Relaxed structures from a DFT study of Pd at the Σ7 (321)[-111] symmetric tilt grain boundary in fcc Cu

They can include metastable forms and reference structures, such as a clean host or a free molecule. Learned potentials proposed many of the starting structures, and made any amorphous part.

A periodic cell (Cu199Pd), relaxed in r2SCAN with the first 32 atoms held:
200
Lattice="8.2576 -3.8621 0 8.2576 7.7243 0 0 0 24.3917" pbc="T T T"
Cu 5.228 -0.902 0.662
Cu 3.164 2.96 0.662
Cu 9.357 2.96 0.662
Cu 7.293 6.822 0.662
Cu 3.298 0.558 1.048
Cu 9.491 0.558 1.048
Cu 7.427 4.42 1.048
Cu 13.62 4.42 1.048
Cu 9.492 -2.159 1.667
Cu 7.427 1.703 1.667
Cu 13.621 1.704 1.667
Cu 11.556 5.566 1.667
Cu 7.43 -0.774 1.836
Cu 5.365 3.088 1.836
Cu 11.559 3.088 1.836
Cu 9.494 6.95 1.836
Cu 4.968 -0.919 22.712
Cu 11.162 -0.919 22.712
Cu 9.097 2.943 22.712
Cu 15.29 2.943 22.712
Cu 6.919 -2.384 23.582
Cu 4.854 1.478 23.582
Cu 11.048 1.478 23.582
Cu 8.983 5.34 23.582
Cu 0.879 0.191 23.867
Cu 7.073 0.191 23.867
Cu 5.008 4.053 23.867
Cu 11.202 4.053 23.867
Cu 2.865 -1.233 23.986
Cu 9.059 -1.233 23.986
Cu 6.994 2.629 23.986
Cu 13.188 2.629 23.986
Cu 7.428 -3.179 2.499
Cu 5.364 0.684 2.498
Cu 11.557 0.683 2.498
Cu 9.493 4.546 2.497
Cu 5.382 -1.779 3.006
Cu 3.317 2.082 3.006
Cu 9.51 2.082 3.004
Cu 7.446 5.945 3.006
Cu 3.282 -0.411 3.414
Cu 9.474 -0.413 3.414
Cu 7.409 3.45 3.413
Cu 13.604 3.451 3.414
Cu 1.23 0.921 3.949
Cu 7.422 0.919 3.949
Cu 5.357 4.781 3.947
Cu 11.552 4.783 3.947
Cu 7.43 -1.529 4.378
Cu 5.365 2.332 4.379
Cu 11.559 2.333 4.376
Cu 9.495 6.196 4.377
Cu 5.348 -0.14 4.888
Cu 11.539 -0.141 4.887
Cu 9.475 3.721 4.884
Cu 15.67 3.723 4.888
Cu 3.289 1.233 5.369
Cu 9.481 1.233 5.365
Cu 7.417 5.096 5.365
Cu 13.612 5.096 5.367
Cu 3.284 -1.251 5.812
Cu 9.476 -1.252 5.813
Cu 7.411 2.611 5.809
Cu 13.606 2.609 5.81
Cu 1.221 0.115 6.315
Cu 7.413 0.113 6.32
Cu 5.347 3.976 6.314
Cu 11.542 3.977 6.31
Cu 7.405 -2.35 6.802
Cu 5.339 1.509 6.803
Cu 11.534 1.51 6.796
Cu 9.47 5.371 6.794
Cu 5.344 -0.957 7.264
Cu 3.277 2.905 7.262
Cu 9.472 2.906 7.258
Cu 7.409 6.769 7.263
Cu 9.472 0.401 7.748
Cu 7.405 4.264 7.744
Cu 13.602 4.259 7.747
Cu 3.28 0.396 7.757
Cu 9.463 -2.091 8.185
Cu 7.399 1.778 8.178
Cu 13.593 1.772 8.183
Cu 11.528 5.634 8.184
Cu 7.405 -0.713 8.727
Cu 5.343 3.145 8.714
Cu 11.536 3.146 8.704
Cu 9.472 7.002 8.708
Cu 7.376 -3.156 9.244
Cu 11.512 0.716 9.245
Cu 9.431 4.573 9.236
Cu 5.314 0.708 9.254
Cu 5.34 -1.761 9.594
Cu 3.289 2.105 9.592
Cu 9.483 2.111 9.595
Cu 7.41 5.97 9.6
Cu 3.261 -0.497 10.137
Cu 9.484 -0.48 10.109
Cu 7.392 3.385 10.116
Cu 13.58 3.372 10.118
Cu 1.203 0.911 10.508
Cu 7.388 0.974 10.508
Cu 5.321 4.797 10.518
Cu 11.482 4.782 10.508
Cu 5.444 2.405 11.409
Cu 11.643 2.401 11.421
Cu 9.566 6.251 11.418
Pd 7.5 -1.458 11.482
Cu 5.248 -0.158 11.691
Cu 11.491 -0.169 11.678
Cu 9.409 3.672 11.677
Cu 15.585 3.653 11.693
Cu 9.495 1.233 11.78
Cu 3.281 1.259 11.779
Cu 7.424 5.091 11.786
Cu 13.537 5.086 11.777
Cu 0.985 0.884 12.869
Cu 7.165 0.897 12.863
Cu 11.278 4.745 12.865
Cu 5.104 4.755 12.866
Cu 2.936 -0.563 13.231
Cu 7.05 3.295 13.249
Cu 9.153 -0.538 13.289
Cu 13.244 3.299 13.261
Cu 4.992 -1.715 13.871
Cu 2.933 2.147 13.878
Cu 9.117 2.147 13.869
Cu 7.049 6.007 13.872
Cu 7.046 -3.102 14.053
Cu 4.983 0.762 14.062
Cu 11.182 0.767 14.058
Cu 9.101 4.62 14.053
Cu 7.054 -0.692 14.695
Cu 4.987 3.173 14.705
Cu 11.175 3.172 14.709
Cu 9.116 7.028 14.699
Cu 9.094 -2.091 15.214
Cu 7.027 1.775 15.211
Cu 13.221 1.774 15.215
Cu 11.157 5.637 15.203
Cu 2.928 0.403 15.617
Cu 9.124 0.412 15.633
Cu 7.057 4.269 15.625
Cu 13.251 4.269 15.625
Cu 4.98 -0.924 16.15
Cu 15.303 2.94 16.149
Cu 11.172 -0.923 16.153
Cu 9.107 2.938 16.153
Cu 7.034 -2.334 16.582
Cu 4.968 1.527 16.582
Cu 11.164 1.529 16.59
Cu 9.1 5.389 16.581
Cu 0.854 0.137 17.091
Cu 7.047 0.138 17.089
Cu 4.983 4 17.094
Cu 11.176 4.002 17.093
Cu 2.911 -1.233 17.569
Cu 9.103 -1.233 17.573
Cu 7.039 2.628 17.573
Cu 13.234 2.63 17.575
Cu 2.913 1.252 18.015
Cu 9.106 1.253 18.02
Cu 7.042 5.116 18.015
Cu 13.236 5.116 18.017
Cu 4.972 -0.112 18.516
Cu 11.164 -0.113 18.518
Cu 9.101 3.75 18.517
Cu 15.295 3.751 18.516
Cu 7.042 -1.506 19.003
Cu 4.978 2.356 19.003
Cu 11.171 2.357 19.005
Cu 9.107 6.219 19.002
Cu 9.101 -2.901 19.465
Cu 7.036 0.96 19.465
Cu 13.23 0.96 19.466
Cu 11.166 4.824 19.465
Cu 2.904 -0.393 19.954
Cu 9.096 -0.393 19.956
Cu 7.033 3.47 19.955
Cu 13.226 3.47 19.956
Cu 4.975 -1.766 20.385
Cu 2.911 2.095 20.385
Cu 9.104 2.096 20.387
Cu 7.04 5.958 20.385
Cu 7.028 -3.137 20.913
Cu 4.963 0.725 20.912
Cu 11.156 0.725 20.913
Cu 9.092 4.588 20.912
Cu 7.053 -0.703 21.45
Cu 4.988 3.159 21.45
Cu 11.181 3.16 21.45
Cu 9.116 7.022 21.449
Cu 9.082 -2.096 21.796
Cu 7.017 1.767 21.795
Cu 13.21 1.767 21.796
Cu 11.146 5.63 21.795
Cu 2.903 0.5 22.329
Cu 9.096 0.5 22.33
Cu 7.032 4.362 22.329
Cu 13.225 4.363 22.33

A periodic cell (Cu199Pd), relaxed in r2SCAN with the first 32 atoms held:
200
Lattice="8.2576 -3.8621 0 8.2576 7.7243 0 0 0 24.3917" pbc="T T T"
Cu 5.228 -0.902 0.662
Cu 3.164 2.96 0.662
Cu 9.357 2.96 0.662
Cu 7.293 6.822 0.662
Cu 3.298 0.558 1.048
Cu 9.491 0.558 1.048
Cu 7.427 4.42 1.048
Cu 13.62 4.42 1.048
Cu 9.492 -2.159 1.667
Cu 7.427 1.703 1.667
Cu 13.621 1.704 1.667
Cu 11.556 5.566 1.667
Cu 7.43 -0.774 1.836
Cu 5.365 3.088 1.836
Cu 11.559 3.088 1.836
Cu 9.494 6.95 1.836
Cu 4.968 -0.919 22.712
Cu 11.162 -0.919 22.712
Cu 9.097 2.943 22.712
Cu 15.29 2.943 22.712
Cu 6.919 -2.384 23.582
Cu 4.854 1.478 23.582
Cu 11.048 1.478 23.582
Cu 8.983 5.34 23.582
Cu 0.879 0.191 23.867
Cu 7.073 0.191 23.867
Cu 5.008 4.053 23.867
Cu 11.202 4.053 23.867
Cu 2.865 -1.233 23.986
Cu 9.059 -1.233 23.986
Cu 6.994 2.629 23.986
Cu 13.188 2.629 23.986
Cu 7.431 -3.181 2.497
Cu 5.366 0.682 2.498
Cu 11.559 0.682 2.496
Cu 9.495 4.544 2.499
Cu 5.385 -1.782 3.006
Cu 3.321 2.079 3.005
Cu 9.514 2.08 3.006
Cu 7.45 5.942 3.006
Cu 3.287 -0.416 3.414
Cu 9.48 -0.415 3.413
Cu 7.416 3.446 3.415
Cu 13.609 3.447 3.413
Cu 1.235 0.915 3.946
Cu 7.429 0.915 3.947
Cu 5.365 4.777 3.946
Cu 11.558 4.777 3.947
Cu 7.438 -1.534 4.377
Cu 5.374 2.327 4.378
Cu 11.567 2.328 4.375
Cu 9.503 6.189 4.378
Cu 5.357 -0.147 4.888
Cu 11.55 -0.146 4.883
Cu 9.486 3.715 4.889
Cu 15.679 3.716 4.885
Cu 3.299 1.224 5.364
Cu 9.492 1.226 5.366
Cu 7.429 5.087 5.367
Cu 13.621 5.088 5.365
Cu 3.295 -1.262 5.812
Cu 9.488 -1.26 5.809
Cu 7.425 2.602 5.814
Cu 13.618 2.603 5.808
Cu 1.234 0.105 6.312
Cu 7.427 0.106 6.314
Cu 5.363 3.968 6.311
Cu 11.555 3.967 6.314
Cu 7.419 -2.362 6.796
Cu 5.356 1.498 6.799
Cu 11.549 1.501 6.792
Cu 9.484 5.36 6.8
Cu 5.36 -0.969 7.263
Cu 3.295 2.893 7.252
Cu 9.489 2.893 7.266
Cu 7.425 6.758 7.258
Cu 3.297 0.385 7.748
Cu 9.49 0.388 7.75
Cu 13.618 4.25 7.748
Cu 7.426 4.249 7.752
Cu 9.481 -2.1 8.18
Cu 7.419 1.76 8.186
Cu 13.612 1.765 8.175
Cu 11.546 5.622 8.184
Cu 7.427 -0.73 8.711
Cu 5.364 3.129 8.707
Cu 11.554 3.131 8.713
Cu 9.492 6.994 8.71
Cu 7.398 -3.166 9.239
Cu 5.338 0.695 9.247
Cu 11.533 0.697 9.224
Cu 9.463 4.558 9.248
Cu 5.37 -1.773 9.598
Cu 3.305 2.087 9.581
Cu 9.502 2.085 9.606
Cu 7.435 5.957 9.591
Cu 3.289 -0.506 10.125
Cu 9.483 -0.5 10.128
Cu 7.422 3.357 10.13
Cu 13.605 3.362 10.125
Cu 1.217 0.918 10.508
Cu 7.417 0.914 10.519
Cu 5.359 4.781 10.494
Cu 11.537 4.775 10.515
Cu 7.512 -1.493 11.359
Cu 5.47 2.375 11.377
Cu 11.657 2.376 11.396
Cu 9.596 6.248 11.388
Cu 11.534 -0.196 11.604
Cu 5.308 -0.194 11.673
Cu 9.444 3.668 11.669
Cu 15.618 3.669 11.66
Cu 3.322 1.232 11.774
Cu 9.511 1.221 11.805
Cu 7.464 5.098 11.782
Cu 13.63 5.09 11.791
Cu 0.956 0.865 12.847
Cu 5.149 4.775 12.828
Cu 7.152 0.903 12.862
Cu 11.284 4.774 12.858
Cu 2.905 -0.551 13.248
Cu 9.04 -0.612 13.212
Cu 7.021 3.307 13.231
Cu 13.205 3.305 13.256
Cu 4.96 -1.705 13.868
Cu 2.882 2.112 13.86
Cu 9.051 2.211 13.862
Cu 7.036 6.044 13.855
Cu 7.02 -3.078 14.029
Cu 4.958 0.768 14.04
Pd 11.15 0.802 13.98
Cu 9.087 4.666 14.026
Cu 7.014 -0.677 14.705
Cu 4.968 3.175 14.69
Cu 11.142 3.238 14.729
Cu 9.092 7.054 14.712
Cu 9.061 -2.077 15.204
Cu 6.995 1.788 15.207
Cu 13.225 1.8 15.218
Cu 11.135 5.663 15.215
Cu 2.909 0.418 15.63
Cu 9.08 0.421 15.617
Cu 7.045 4.282 15.603
Cu 13.237 4.289 15.624
Cu 11.146 -0.911 16.14
Cu 15.287 2.952 16.148
Cu 4.959 -0.91 16.153
Cu 9.086 2.949 16.157
Cu 7.016 -2.322 16.584
Cu 4.947 1.541 16.581
Cu 11.147 1.546 16.593
Cu 9.081 5.399 16.58
Cu 0.838 0.151 17.094
Cu 7.028 0.151 17.093
Cu 4.965 4.011 17.081
Cu 11.16 4.019 17.103
Cu 2.895 -1.22 17.578
Cu 9.087 -1.223 17.568
Cu 7.021 2.641 17.567
Cu 13.219 2.643 17.574
Cu 2.898 1.268 18.014
Cu 9.09 1.261 18.015
Cu 7.026 5.122 18.008
Cu 13.223 5.127 18.019
Cu 4.958 -0.101 18.518
Cu 11.153 -0.104 18.513
Cu 9.086 3.758 18.518
Cu 15.282 3.759 18.517
Cu 7.031 -1.497 19.003
Cu 4.966 2.366 19
Cu 11.159 2.363 19.004
Cu 9.093 6.225 19.001
Cu 9.09 -2.894 19.465
Cu 7.025 0.97 19.464
Cu 13.219 0.968 19.46
Cu 11.154 4.831 19.469
Cu 2.893 -0.384 19.956
Cu 9.089 -0.386 19.953
Cu 7.023 3.476 19.954
Cu 13.217 3.476 19.956
Cu 4.967 -1.76 20.387
Cu 2.903 2.101 20.385
Cu 9.096 2.1 20.386
Cu 7.031 5.962 20.383
Cu 7.021 -3.133 20.914
Cu 4.956 0.731 20.913
Cu 11.151 0.729 20.912
Cu 9.085 4.591 20.914
Cu 7.048 -0.698 21.448
Cu 4.984 3.164 21.447
Cu 11.177 3.163 21.449
Cu 9.111 7.025 21.448
Cu 9.077 -2.092 21.795
Cu 7.013 1.771 21.795
Cu 13.206 1.77 21.794
Cu 11.141 5.633 21.797
Cu 2.9 0.502 22.331
Cu 9.094 0.501 22.33
Cu 7.029 4.364 22.33
Cu 13.221 4.364 22.331

A periodic cell (Cu199Pd), relaxed in r2SCAN with the first 32 atoms held:
200
Lattice="8.2576 -3.8621 0 8.2576 7.7243 0 0 0 24.3917" pbc="T T T"
Cu 5.228 -0.902 0.662
Cu 3.164 2.96 0.662
Cu 9.357 2.96 0.662
Cu 7.293 6.822 0.662
Cu 3.298 0.558 1.048
Cu 9.491 0.558 1.048
Cu 7.427 4.42 1.048
Cu 13.62 4.42 1.048
Cu 9.492 -2.159 1.667
Cu 7.427 1.703 1.667
Cu 13.621 1.704 1.667
Cu 11.556 5.566 1.667
Cu 7.43 -0.774 1.836
Cu 5.365 3.088 1.836
Cu 11.559 3.088 1.836
Cu 9.494 6.95 1.836
Cu 4.968 -0.919 22.712
Cu 11.162 -0.919 22.712
Cu 9.097 2.943 22.712
Cu 15.29 2.943 22.712
Cu 6.919 -2.384 23.582
Cu 4.854 1.478 23.582
Cu 11.048 1.478 23.582
Cu 8.983 5.34 23.582
Cu 0.879 0.191 23.867
Cu 7.073 0.191 23.867
Cu 5.008 4.053 23.867
Cu 11.202 4.053 23.867
Cu 2.865 -1.233 23.986
Cu 9.059 -1.233 23.986
Cu 6.994 2.629 23.986
Cu 13.188 2.629 23.986
Cu 7.429 -3.18 2.497
Cu 5.365 0.684 2.497
Cu 11.558 0.683 2.498
Cu 9.494 4.545 2.496
Cu 5.382 -1.78 3.005
Cu 3.319 2.083 3.005
Cu 9.512 2.083 3.004
Cu 7.447 5.943 3.006
Cu 3.282 -0.413 3.411
Cu 9.477 -0.413 3.412
Cu 7.412 3.45 3.414
Cu 13.605 3.449 3.413
Cu 1.231 0.918 3.946
Cu 7.425 0.919 3.945
Cu 5.361 4.781 3.949
Cu 11.554 4.781 3.945
Cu 7.432 -1.531 4.375
Cu 5.37 2.332 4.378
Cu 11.563 2.332 4.376
Cu 9.497 6.193 4.375
Cu 5.349 -0.141 4.885
Cu 11.545 -0.142 4.887
Cu 9.481 3.722 4.885
Cu 15.672 3.719 4.886
Cu 3.293 1.231 5.362
Cu 9.487 1.233 5.361
Cu 7.422 5.093 5.369
Cu 13.614 5.092 5.364
Cu 3.285 -1.254 5.807
Cu 9.48 -1.254 5.807
Cu 7.417 2.609 5.811
Cu 13.611 2.607 5.813
Cu 1.224 0.112 6.31
Cu 7.416 0.113 6.307
Cu 5.356 3.973 6.319
Cu 11.55 3.976 6.31
Cu 7.409 -2.358 6.795
Cu 5.346 1.508 6.799
Cu 11.542 1.509 6.794
Cu 9.474 5.37 6.8
Cu 5.347 -0.962 7.254
Cu 3.286 2.9 7.259
Cu 9.48 2.906 7.255
Cu 7.416 6.764 7.263
Cu 3.281 0.395 7.742
Cu 9.477 0.399 7.736
Cu 7.415 4.255 7.758
Cu 13.612 4.257 7.751
Cu 9.467 -2.091 8.177
Cu 7.405 1.773 8.181
Cu 13.604 1.77 8.187
Cu 11.536 5.632 8.178
Cu 7.407 -0.721 8.695
Cu 5.349 3.139 8.726
Cu 11.548 3.147 8.709
Cu 9.477 7.008 8.714
Cu 7.393 -3.151 9.25
Cu 5.312 0.702 9.234
Cu 11.523 0.708 9.216
Cu 9.456 4.577 9.245
Cu 5.362 -1.764 9.591
Cu 3.281 2.086 9.59
Cu 9.49 2.107 9.577
Cu 7.421 5.963 9.597
Cu 3.277 -0.499 10.108
Cu 9.438 -0.474 10.095
Cu 7.413 3.369 10.14
Cu 13.602 3.369 10.127
Cu 1.212 0.94 10.517
Cu 7.369 0.919 10.5
Cu 5.339 4.794 10.527
Cu 11.534 4.799 10.513
Cu 7.534 -1.466 11.417
Cu 5.476 2.365 11.393
Cu 11.629 2.435 11.389
Cu 9.596 6.271 11.401
Cu 5.313 -0.204 11.667
Pd 11.46 -0.184 11.718
Cu 9.433 3.708 11.669
Cu 15.636 3.688 11.672
Cu 3.329 1.176 11.792
Cu 9.41 1.287 11.767
Cu 7.449 5.118 11.789
Cu 13.644 5.094 11.782
Cu 0.975 0.908 12.864
Cu 7.155 0.892 12.86
Cu 5.14 4.792 12.889
Cu 11.298 4.753 12.862
Cu 7.064 3.298 13.227
Cu 2.902 -0.575 13.27
Cu 9.125 -0.533 13.257
Cu 13.242 3.317 13.258
Cu 4.978 -1.713 13.866
Cu 2.911 2.124 13.883
Cu 9.12 2.149 13.881
Cu 7.054 6.03 13.874
Cu 7.042 -3.086 14.042
Cu 4.97 0.756 14.044
Cu 9.106 4.633 14.046
Cu 11.18 0.759 14.137
Cu 7.043 -0.685 14.699
Cu 4.98 3.17 14.688
Cu 11.174 3.18 14.712
Cu 9.104 7.045 14.709
Cu 9.081 -2.08 15.212
Cu 7.019 1.779 15.202
Cu 13.222 1.787 15.222
Cu 11.147 5.635 15.216
Cu 2.921 0.405 15.633
Cu 9.111 0.412 15.636
Cu 7.053 4.271 15.609
Cu 13.249 4.277 15.625
Cu 4.974 -0.922 16.149
Cu 11.167 -0.926 16.158
Cu 9.102 2.943 16.155
Cu 15.298 2.945 16.157
Cu 7.028 -2.329 16.584
Cu 4.964 1.53 16.576
Cu 11.157 1.534 16.598
Cu 9.09 5.392 16.582
Cu 0.848 0.144 17.097
Cu 7.04 0.143 17.092
Cu 4.979 4.002 17.087
Cu 11.172 4.005 17.099
Cu 2.905 -1.232 17.575
Cu 9.098 -1.23 17.577
Cu 7.035 2.632 17.567
Cu 13.229 2.634 17.578
Cu 2.91 1.254 18.021
Cu 9.1 1.256 18.023
Cu 7.037 5.115 18.013
Cu 13.231 5.118 18.019
Cu 4.967 -0.109 18.515
Cu 11.162 -0.111 18.52
Cu 9.097 3.752 18.518
Cu 15.29 3.753 18.52
Cu 7.039 -1.503 19.004
Cu 4.975 2.358 19
Cu 11.167 2.359 19.009
Cu 9.103 6.22 19.004
Cu 9.098 -2.9 19.468
Cu 7.032 0.963 19.465
Cu 13.226 0.962 19.464
Cu 11.162 4.825 19.469
Cu 2.901 -0.392 19.957
Cu 9.094 -0.391 19.958
Cu 7.03 3.471 19.954
Cu 13.223 3.472 19.958
Cu 4.973 -1.765 20.386
Cu 2.909 2.097 20.387
Cu 9.101 2.097 20.388
Cu 7.037 5.958 20.385
Cu 7.026 -3.136 20.914
Cu 4.962 0.726 20.912
Cu 11.155 0.726 20.915
Cu 9.09 4.588 20.914
Cu 4.987 3.16 21.448
Cu 7.051 -0.701 21.45
Cu 11.18 3.161 21.451
Cu 9.115 7.022 21.45
Cu 9.08 -2.095 21.797
Cu 7.015 1.768 21.796
Cu 13.209 1.767 21.796
Cu 11.145 5.63 21.797
Cu 2.903 0.5 22.331
Cu 9.095 0.501 22.332
Cu 7.031 4.362 22.33
Cu 13.224 4.363 22.331

A periodic cell (Cu199Pd), relaxed in r2SCAN with the first 32 atoms held:
200
Lattice="8.2576 -3.8621 0 8.2576 7.7243 0 0 0 24.3917" pbc="T T T"
Cu 5.228 -0.902 0.662
Cu 3.164 2.96 0.662
Cu 9.357 2.96 0.662
Cu 7.293 6.822 0.662
Cu 3.298 0.558 1.048
Cu 9.491 0.558 1.048
Cu 7.427 4.42 1.048
Cu 13.62 4.42 1.048
Cu 9.492 -2.159 1.667
Cu 7.427 1.703 1.667
Cu 13.621 1.704 1.667
Cu 11.556 5.566 1.667
Cu 7.43 -0.774 1.836
Cu 5.365 3.088 1.836
Cu 11.559 3.088 1.836
Cu 9.494 6.95 1.836
Cu 4.968 -0.919 22.712
Cu 11.162 -0.919 22.712
Cu 9.097 2.943 22.712
Cu 15.29 2.943 22.712
Cu 6.919 -2.384 23.582
Cu 4.854 1.478 23.582
Cu 11.048 1.478 23.582
Cu 8.983 5.34 23.582
Cu 0.879 0.191 23.867
Cu 7.073 0.191 23.867
Cu 5.008 4.053 23.867
Cu 11.202 4.053 23.867
Cu 2.865 -1.233 23.986
Cu 9.059 -1.233 23.986
Cu 6.994 2.629 23.986
Cu 13.188 2.629 23.986
Cu 7.429 -3.18 2.499
Cu 5.365 0.684 2.499
Cu 11.559 0.683 2.498
Cu 9.494 4.545 2.498
Cu 5.384 -1.779 3.005
Cu 3.319 2.082 3.005
Cu 9.512 2.081 3.004
Cu 7.447 5.943 3.008
Cu 3.283 -0.412 3.413
Cu 9.477 -0.413 3.414
Cu 7.412 3.449 3.415
Cu 13.606 3.449 3.414
Cu 1.233 0.918 3.947
Cu 7.425 0.92 3.947
Cu 11.555 4.782 3.944
Cu 5.362 4.781 3.951
Cu 7.435 -1.53 4.377
Cu 5.37 2.333 4.381
Cu 11.564 2.331 4.375
Cu 9.498 6.193 4.379
Cu 5.352 -0.141 4.885
Cu 11.547 -0.143 4.888
Cu 9.48 3.719 4.885
Cu 15.676 3.72 4.889
Cu 3.294 1.233 5.365
Cu 9.485 1.23 5.365
Cu 7.422 5.091 5.373
Cu 13.619 5.095 5.364
Cu 3.29 -1.252 5.807
Cu 9.482 -1.256 5.813
Cu 7.416 2.609 5.814
Cu 13.614 2.61 5.811
Cu 1.229 0.114 6.313
Cu 7.416 0.112 6.311
Cu 5.356 3.975 6.326
Cu 11.55 3.981 6.302
Cu 7.415 -2.354 6.8
Cu 5.346 1.508 6.8
Cu 11.544 1.513 6.783
Cu 9.479 5.369 6.8
Cu 5.352 -0.96 7.26
Cu 3.284 2.894 7.262
Cu 9.477 2.903 7.253
Cu 7.422 6.766 7.266
Cu 3.289 0.393 7.745
Cu 9.454 0.392 7.745
Cu 13.615 4.263 7.746
Cu 7.422 4.257 7.764
Cu 9.47 -2.093 8.191
Cu 7.397 1.772 8.185
Cu 13.627 1.783 8.185
Cu 11.539 5.642 8.18
Cu 7.41 -0.724 8.713
Cu 5.365 3.13 8.731
Cu 11.536 3.193 8.685
Cu 9.485 7.01 8.707
Cu 5.327 0.695 9.248
Cu 7.387 -3.153 9.252
Pd 11.514 0.726 9.307
Cu 9.452 4.589 9.253
Cu 5.357 -1.769 9.598
Cu 3.288 2.049 9.608
Cu 9.439 2.142 9.591
Cu 7.436 5.976 9.612
Cu 3.28 -0.502 10.128
Cu 13.59 3.367 10.123
Cu 9.434 -0.538 10.167
Cu 7.406 3.371 10.154
Cu 1.198 0.9 10.526
Cu 7.401 0.92 10.518
Cu 11.527 4.784 10.521
Cu 5.409 4.798 10.56
Cu 7.504 -1.485 11.422
Cu 5.45 2.375 11.399
Cu 9.606 6.257 11.419
Cu 11.685 2.409 11.484
Cu 5.303 -0.192 11.676
Cu 9.45 3.675 11.678
Cu 15.616 3.675 11.684
Cu 11.499 -0.217 11.75
Cu 3.308 1.216 11.8
Cu 9.533 1.24 11.766
Cu 7.488 5.106 11.81
Cu 13.62 5.09 11.787
Cu 0.968 0.894 12.869
Cu 7.169 0.891 12.857
Cu 5.108 4.771 12.885
Cu 11.297 4.758 12.869
Cu 9.115 -0.556 13.233
Cu 7.036 3.295 13.233
Cu 2.91 -0.565 13.265
Cu 13.248 3.319 13.277
Cu 4.979 -1.707 13.87
Cu 2.908 2.149 13.878
Cu 9.105 2.151 13.853
Cu 7.041 6.022 13.879
Cu 4.972 0.77 14.039
Cu 9.097 4.629 14.041
Cu 7.038 -3.088 14.05
Cu 11.164 0.767 14.066
Cu 7.039 -0.683 14.699
Cu 4.97 3.175 14.702
Cu 11.164 3.173 14.701
Cu 9.1 7.038 14.708
Cu 9.079 -2.08 15.209
Cu 7.016 1.779 15.202
Cu 13.209 1.78 15.221
Cu 11.144 5.637 15.214
Cu 2.918 0.41 15.624
Cu 9.112 0.413 15.614
Cu 7.047 4.27 15.614
Cu 13.24 4.278 15.629
Cu 4.969 -0.918 16.15
Cu 9.097 2.94 16.142
Cu 11.162 -0.92 16.156
Cu 15.29 2.944 16.157
Cu 7.024 -2.328 16.583
Cu 4.959 1.531 16.579
Cu 11.151 1.531 16.587
Cu 9.086 5.39 16.582
Cu 0.845 0.143 17.092
Cu 7.039 0.144 17.088
Cu 4.974 4.004 17.092
Cu 11.165 4.002 17.092
Cu 2.901 -1.231 17.572
Cu 9.095 -1.228 17.571
Cu 7.031 2.632 17.567
Cu 13.222 2.633 17.576
Cu 2.905 1.255 18.017
Cu 9.098 1.256 18.014
Cu 7.033 5.117 18.014
Cu 13.226 5.119 18.017
Cu 4.965 -0.109 18.515
Cu 11.158 -0.109 18.519
Cu 9.092 3.751 18.514
Cu 15.286 3.754 18.518
Cu 7.036 -1.502 19.002
Cu 4.972 2.358 19.001
Cu 11.163 2.359 19.005
Cu 9.099 6.22 19.002
Cu 9.095 -2.899 19.464
Cu 7.031 0.964 19.463
Cu 13.224 0.963 19.465
Cu 11.158 4.825 19.464
Cu 2.898 -0.392 19.954
Cu 9.092 -0.391 19.954
Cu 7.027 3.471 19.953
Cu 13.22 3.472 19.956
Cu 4.971 -1.765 20.385
Cu 2.907 2.096 20.386
Cu 9.099 2.096 20.385
Cu 7.035 5.958 20.385
Cu 7.024 -3.135 20.914
Cu 4.96 0.726 20.912
Cu 11.153 0.726 20.914
Cu 9.088 4.588 20.912
Cu 7.05 -0.701 21.448
Cu 4.985 3.16 21.448
Cu 11.179 3.161 21.45
Cu 9.114 7.023 21.448
Cu 9.08 -2.094 21.796
Cu 7.014 1.768 21.795
Cu 13.208 1.768 21.796
Cu 11.143 5.629 21.796
Cu 2.901 0.5 22.329
Cu 9.095 0.5 22.331
Cu 7.03 4.362 22.329
Cu 13.223 4.363 22.33
